α-cristobalite SiO2(101) with 4.9 single silanols per nm², band of the O-H stretch of OH bonded to Hf (the 2nd highest in wavenumber of 3 such; one mode per cell) at the reacting site after the step O-HfCl(OH)2* + H2O → O-Hf(OH)3* + HCl (earlier: HfCl4 binds at O-H and loses Cl as HCl, then H2O replaces the grafted group's Cl with OH, releasing HCl (twice)), 1.6 nm² cell by r2SCAN+rVV10 (remark: such values missed their lab check in r2SCAN+rVV10; the product may have lower forms) -> harmonic wavenumber 3852 cm⁻¹, ν$_{anh}$ (Morse estimate) 3667 cm⁻¹, ν̃_harm with H replaced by ²H 2806 cm⁻¹